DFT results

With DFT (PBEsol), we obtain for LuAu$_2$In (Fm$\bar{3}$m) a λ$_e$-ph of 0.612 and a mean free path of electrons at 300 K of 6.820 nm.

With DFT (PBEsol), we obtain for MnCu$_2$Al (Fm$\bar{3}$m) (lattice parameters set to MnNi$_2$Al values) (remark: without LO-TO splitting) a highest Γ-point phonon frequency of 328 1/cm.